Q: What does PET-OMat-S (machine-learned potential) give for Sn3Pb2Si3 (P3m1, trigonal)?
A: The average volume per atom is 31.6 Å^3/atom.

Task: estimate the vdW-DF2 result for CaGeF6 (Fm-3m, cubic).
Answer: average volume per atom 17.6 Å^3/atom